Computed values

According to rSCAN, a neutral Nb vacancy defect in ferroelectric LN (R3c, No. 161) (40-atom cell) has a net spin magnetization integrated over the cell of 5 μ_B and a largest local magnetic moment (spin contribution) of 0.882 μ_B.

At the MACE-MPA-0+D3(BJ) (machine-learned potential) level, monoclinic WMoS2Se2 (Cm, No. 8) shows an average volume per atom of 19.2 Å3/atom.